compound & case & theory & remark & result \\
\hline
CH3NC(CH3)O adsorbate on Ru(10-15) & - & rev-vdW-DF2 & this method missed its lab check & reaction energy of formation from gaseous CH4, NH3, H2O and H2 1.10 eV \\
CH3CH2CH2CH adsorbed on Si/Ti-terminated C54-TiSi2(131) (axes a < b < c) & - & rev-vdW-DF2 & this method missed its lab check & formation energy with CH4(g) and H2(g) as reference states 1.83 eV \\
cyclo[C(CH2CH3)(SiCl)CHCHCHCH] adsorbed on Ni/Si-terminated NiSi(010) (axes b < a < c) & - & RPBE//rev-vdW-DF2 & the same calculation in rev-vdW-DF2 missed its lab check & reaction energy of formation from gaseous CH4, SiH4, HCl and H2 6.69 eV \\
interstitial O2 in a-In2O3 & relative to O2 gas with E_F at the conduction band minimum, for a void-adjacent site whose q = 0 configuration is triplet O2 with neither O metal-bound & DFT-r2SCAN & a learned potential made the glass; not checked against measurements, and a related check on crystals missed; without dispersion; one site in one model & ΔE_f (charge 0) 0.85 eV; ΔE_f (charge -1) 0.38 eV; ΔE_f (charge -2) 0.20 eV \\
N dopant at the O site of amorphous Ga-Zn-O with cation ratio Ga:Zn = 1:5 & oxygen position formerly bound to gallium (1.82 Å) and zinc (1.96, 2.02, 2.38 Å), electron chemical potential at the CBM, atomic references ½N2 and ½O2 & DFT-HSE06 & a learned potential made the glass; not checked against measurements, and a related check on crystals missed; a single hole may be bound too weakly; one site in one model & ΔE_f (charge 0) 4.44 eV \\
Al(CH2CHCH2)(CH3) on Al/Ir-terminated IrAl(110) & - & r2SCAN+rVV10//rev-vdW-DF2 & the same calculation in rev-vdW-DF2 missed its lab check & formation energy (reference species: Al(s), CH4(g), H2(g)) 1.23 eV \\
CH3CH2CO adsorbate on Co(0001) & - & r2SCAN+rVV10//rev-vdW-DF2 & the same calculation in rev-vdW-DF2 missed its lab check & formation energy E_f with respect to gaseous CH4, H2O and H2 2.62 eV \\
a-In-Ga-Zn-O (In:Ga:Zn = 4:2:3) containing an F_i defect & site occupied as fluoride at defect charge -1, F shared by two In cations 2.09 and 2.09 Å away, electron chemical potential at the CBM, ½F2 reference state & DD-PBE0 & a learned potential made the glass; not checked against measurements; one site in one model; includes a lasting rearrangement of the glass & ΔE_f (charge -1) -4.40 eV \\
BOCH(CH2N(CH3)2)(CH3)* on Ni(111) & - & RPBE//rev-vdW-DF2 & the same calculation in rev-vdW-DF2 missed its lab check & formation energy referenced to gas-phase BH3, H2O, CH4, NH3 and H2 4.03 eV \\
atomic Cu adsorbed on Al-terminated θ-CuAl2(001) precovered with 5.5 Cl per nm² & 1.46 nm² cell & optB88-vdW//rev-vdW-DF2 & the same calculation in rev-vdW-DF2 missed its lab check on clean surfaces; the surface itself rearranges; an adsorbed atom has sunk below the surface & ΔE_form vs. Cu(s) -0.11 eV; adsorption energy penalty vs. the clean surface (positive = weaker binding) -0.48 eV \\
a Si vacancy near the interface of SiO2 on Si(001) (model 3) & 0.6 Å into the Si from interface 2, at a site bonded to 2 O + 2 Si, Fermi level at the VBM of Si, against Si & DFT-r2SCAN & one site in one model; includes a wider rearrangement of the stack; not converged with the cell's size; not checked against measurements & ΔE_f, charge state +2 3.78 eV; ΔE_f, charge state +1 2.34 eV; ΔE_f, charge state 0 2.29 eV; ΔE_f, charge state -1 3.79 eV; ΔE_f, charge state -2 4.54 eV \\
one F atom replacing one O atom in amorphous In-Ga-Zn oxide (In:Ga:Zn atomic ratio 3:1:1) & oxygen position formerly bound to zinc (2.07 Å) and indium (2.12, 2.16, 2.22 Å), electron chemical potential at the CBM, atomic references ½F2 and ½O2 & HSE06 (relaxed in HSE06) & a learned potential made the glass; not checked against measurements; one site in one model & ΔE_f (charge +1) -0.86 eV \\